Eu4MgIn3 (R-3m), in the Ca4MgIn3 lattice by DFT (PBEsol) -> average distance from each atom to its closest neighbor 3.268 Å, average first-shell bond length around the Eu site 3.434 Å